Simulation summary

PBEsol run on TiMgN2 (R-3m), under biaxial strain of +2% in the (0001) plane finished: theoretical bandgap energy = 0.45 eV
HSE06 run on La2Rh2Au (P2/m) finished: theoretical bandgap energy = 0.00 eV
SOGGA11 run on RbMgH2F (P4/mmm), +0.75% uniaxial strain along [110] finished: theoretical bandgap energy = 2.50 eV
GW (G0W0 from HSE06) run on TlRb2I3 (Immm) finished: theoretical bandgap energy = 5.51 eV